DFT results

GdCo₂B₂ (I4/mmm) / PBEsol+U / DOS within ~0.2 eV of EF 0.343 states/eV per atom / spin polarization near EF 2.80 % / maximum site-projected spin moment 6.918 Bohr magnetons